Calculated properties

formula, space group, case, theory, remark, result
La3Pd2Si2N3, "I4/mmm, tetragonal", -, DFT (PBEsol), -, ΔE_f -1.26 eV per atom
marcasite-type NiSe2, Pnnm, "(001) surface, 5.4 Å film", hybrid DFT (HSE06), -, calculated E_gap 0.00 eV
Ca2MgS3(11-20) surface, "P-3m1, trigonal", 9.7 Å thick film, DFT-LDA, -, EA 2.70 eV
HfS2, R-3m, "sheet, 2 layers", r2SCAN+D3(BJ), -, cleaving energy 0.32 J/m²
La5As4Bi(11-20) surface, "R-3m, rhombohedral", 8.7 Å thick film, DFT (r2SCAN), -, valence band maximum below the vacuum level 3.45 eV
Fe5C2, C2/c, -, DFT (PBEsol), -, net magnetic moment μ 1.10 μB per atom
TaCrAlC, "P-6m2, hexagonal", "neutral chromium vacancy, 32 atoms/cell", DFT (PBEsol), doubtful, net magnetic moment of the simulation cell (spin only) 0.000 μB
black phosphorus, -, "substitutional bismuth impurity, substitution level 1/24", rev-vdW-DF2, -, density of states within about 0.4 eV of the Fermi energy 0.064 states/eV per atom
VMo4Ir5(101) surface, "P4/mmm, tetragonal", 10.8 Å thick film, vdW-DF-cx, doubtful: it includes the strain energy of another functional's geometry, surface energy per unit area 3.75 J/m²
ordered Zr2Al0.25In0.75, "Imm2, orthorhombic", -, N12, -, ΔE_f -0.31 eV per atom
stannite copper cadmium tin selenide, "I-42m, tetragonal", -, hybrid DFT (HSE06), -, calculated E_LUMO − E_HOMO 0.633 eV
RuIr3, R-3m, "(11-20) surface, 12.1 Å film", BLYP, -, density of states within about 0.2 eV of the Fermi energy 1.244 states/eV per atom
AgSO3, C2/m, -, r2SCAN+D3(BJ), -, unit-cell parameter a 6.856 angstrom; b-axis length 7.558 angstrom; c 6.678 angstrom; ρ 4.061 g/cm³; average nearest-neighbor distance ⟨d_NN⟩ 1.637 angstrom; β (conventional cell) 117.3 deg
YIr4B4, P42/n, "C substituting for B, 1 in 16", DFT (PBEsol), -, density of states within about 0.4 eV of the Fermi energy 0.304 states/eV per atom
CaLa4N4, I4/m, "(100) surface, 8.2 Å film", WC, -, density of states within about 0.2 eV of the Fermi energy 0.442 states/eV per atom
Cd2GeAs4, "Pnma, orthorhombic", "germanium-site manganese, substitution level 1/4", DFT (r2SCAN), doubtful, ΔE_sub 0.59 eV
ordered Mg0.5Zn0.5Se, "I-42d, tetragonal", "magnesium-site indium, substitution level 1/8", DFT-LDA, doubtful: it includes the strain energy of another functional's geometry, ΔE_sub 2.39 eV
Fr2VBr6, "Fm-3m, cubic", "vanadium-site indium, substitution level 1/4", DFT (r2SCAN), -, unit-cell parameter a 10.96 angstrom; mean dopant–neighbour distance over the 6 closest atoms 2.707 angstrom; ΔV_atom/V_atom 1.877 %
Ca3Mg8La, "R3m, rhombohedral", "magnesium-site manganese (site 1 of 4), substitution level 1/32", HISS, -, density of states within about 0.4 eV of the Fermi energy 0.575 states/eV per atom; spin polarisation in the vicinity of the Fermi level -1.35 %; net magnetic moment of the simulation cell (spin only) 4.492 μB; maximum site-projected spin moment 4.867 μB
ScTi7Mo2Al6, C2, -, DFT (r2SCAN), doubtful: it includes the strain energy of another functional's geometry, ΔE_mix vs. I4/mmm Sc4MoAl3 and I4/mmm Ti4MoAl3 -0.446 meV per atom
FePdNi6, "P-6m2, hexagonal", "neutral nickel vacancy (site 2 of 2), 24-atom simulation cell, with respect to the elemental phases", DFT-LDA, doubtful: it includes the strain energy of another functional's geometry, defect formation enthalpy ΔH_f 1.70 eV
Ni8In2Bi, "P4/mmm, tetragonal", "neutral nickel vacancy (site 3 of 3), 44 atoms/cell", DFT (r2SCAN), -, density of states within about 0.4 eV of the Fermi energy 0.936 states/eV per atom
Y2Sc2In3N7, "R3m, rhombohedral", "neutral indium vacancy (site 1 of 3), 42 atoms/cell", vdW-DF-cx, "doubtful: the moment doesn't fit the electron count, so bands are partly filled on this k-mesh", net magnetic moment of the simulation cell (spin only) 1.711 μB; maximum site-projected spin moment 0.210 μB
AlNbO4 (aluminium niobate), "C2/c, monoclinic", "(110) facet, 8.6 Å thick film", vdW-DF3-opt2, -, EA 4.36 eV
La4GePTe2, "P2/m, monoclinic", "neutral lanthanum vacancy (next to 1 Ge, 2 P and 3 Te), 32-atom simulation cell, with respect to the elemental phases", PET-MAD-S 1.6 (machine-learned potential), -, defect formation enthalpy ΔH_f 3.89 eV
In3NSb2(100) surface, "I-4m2, tetragonal", 8.4 Å thick film, PET-OMat-S (machine-learned potential), -, surface energy per unit area 0.24 J/m²
GeO2 (germanium oxide), "C2/m, monoclinic", "(100) facet, 13.7 Å thick film", hybrid DFT (HSE06), -, average nearest-neighbor distance ⟨d_NN⟩ 1.856 angstrom; distance between the top and bottom atomic planes of the slab 13.10 angstrom; smallest interatomic separation 1.801 angstrom
PbZnO2, "P4mm, tetragonal", "ultrathin sheet, 2-layer slab", rev-vdW-DF2, -, cleaving energy 0.27 J/m²
SrPtIn, P-62m, "(10-10) surface, 6.6 Å film", hybrid DFT (HSE06), -, calculated E_gap 0.00 eV
Cd5HgO6, "C2/m, monoclinic", "cadmium-site gallium (site 2 of 3), substitution level 1/15", r2SCAN+SOC, -, density of states within about 0.4 eV of the Fermi energy 0.038 states/eV per atom
Nb4TeSe3S4, Pm, -, rVV10, -, calculated E_gap 0.00 eV
YPt4Ge, Pmma, "(001) surface, 20.5 Å film", HISS, -, workfunction 3.86 eV